Formula & System & Theory & Remark & Energy of the adsorbed products relative to the separated reactants [eV] \\
\hline
amorphous HfO2 film surface with an areal OH density of 6.7/nm² & reaction SiMe2(nOct)(NMe2) → SiMe2(nOct)* + NMe2* (SiMe2(nOct)(NMe2) = (dimethylamino)dimethyl(octyl)silane), 2.39 nm² cell & r2SCAN+rVV10 & not checked against measurements; one patch of a glass that a learned potential made; other bonds change too & -1.06 \\
Cu(111) (clean surface) & reaction Ru(EtCp)2 → C14H17Ru* + H* (by C-H scission; Ru(EtCp)2 = bis(ethylcyclopentadienyl)ruthenium) at a full inhibitor layer of thiophene (bound by thiophene → C4H3S* + ½ H2; 4.7 per nm²), 1.48 nm² cell & rev-vdW-DF2//r2SCAN+rVV10 & not checked against measurements; the inhibitors move aside, over an unknown barrier & 1.48 \\